Calculated properties

Tl2RhF6 (thallium rhodium fluoride) in I4/mmm by r2SCAN meta-GGA → net spin moment 0.00 Bohr magnetons per atom
cadmium germanium phosphide in P-4m2 by r2SCAN meta-GGA → density ρ 4.56 g/cc, ΔE vs. competing phases 77 meV atom⁻¹, E_coh per atom 3.02 eV/atom; vs observed: CdGeP2 (chalcopyrite, I-42d): density 4.48 g/cm³
LiTaS2 (lithium tantalum sulfide) in P21/m by r2SCAN meta-GGA → net spin moment 0.00 Bohr magnetons per atom
NiMo2O7 (nickel molybdenum oxide) in P63/mmc by r2SCAN+U → density ρ 2.96 g/cc, ΔE vs. competing phases 36 meV atom⁻¹
HoFe4Ge2 (holmium iron germanide) in Pnnm by DFT (PBE) (remark: 4f levels left out) → computed bandgap energy 0.00 eV
CaHgO2 (calcium mercury oxide) in R-3m by r2SCANh → computed smallest direct gap 4.09 eV, computed band gap including spin-orbit coupling 3.58 eV, density ρ 6.59 g/cc, ΔE vs. competing phases -111 meV atom⁻¹
Rb2Hg(SeO3)2 in R-3m by HSE06 hybrid DFT → computed smallest direct gap 3.76 eV
CsSrCrF5 (cesium strontium chromium fluoride) in I4/mmm by r2SCAN+U+rVV10 → net spin moment 0.00 Bohr magnetons per atom